[WC] Pb2ZrTiO6 (Amm2), neutral O vacancy (next to 1 Ti and 1 Zr), 30-atom cell, from the pure elements (remark: doubtful: it includes the strain energy of another functional's geometry): formation energy = 5.3 eV
[LDA] InCuNi2Sb (#156), neutral In-on-Sb antisite, relative to the pure elements, supercell of 30 atoms (remark: doubtful: it includes the strain energy of another functional's geometry): formation energy = 0.1 eV
[PBEsol] Ba3Al2Si2 (Immm), neutral Si vacancy, 35-atom cell, from the pure elements: formation energy = 2.0 eV
[PET-OMat-S (machine-learned potential)] Ga2AsSb (#160), neutral missing Sb atom (site 1 of 2), relative to the pure elements, supercell of 32 atoms: formation energy = 2.3 eV
[PBE] Sn2HfGeO8 (#44), neutral Hf-on-Sn antisite (site 1 of 2), relative to the pure elements, supercell of 36 atoms: formation energy = -5.8 eV
[PBEsol] cubic Laves phase Zn2Hf, neutral missing Hf atom, supercell of 24 atoms, under zinc-rich conditions (remark: doubtful: it includes the strain energy of another functional's geometry): formation energy = 1.7 eV
[PBE] HfTiN2 (Pmmn), neutral Ti vacancy, 32-atom cell, from the pure elements (remark: doubtful: it includes the strain energy of another functional's geometry): formation energy = 2.8 eV
[r2SCAN+rVV10] W2Mo2S5Se3 (P3m1), neutral W vacancy (site 1 of 2), 36-atom cell, from the pure elements (remark: doubtful: it includes the strain energy of another functional's geometry): formation energy = 6.4 eV